{"formula": "one excess Pt atom in organosilicate low-k dielectric (SiCOH) with 1/4 of bridges as CH2", "case": "q = +2, midgap Fermi level, mean over the most stable site in each supercell", "xc": "DD-PBE0 on r2SCAN geometries", "remark": "not checked against measurements; the glass is a bond-switching model", "solution energy (against a free Pt atom) [eV]": 1.67}
{"formula": "Mo3Al", "sg": "Pm-3n, cubic", "case": "Sb_Mo", "xc": "RPBE on r2SCAN geometries", "remark": "not checked against measurements", "solution energy (against bulk Sb and bulk Mo) [eV]": 2.47}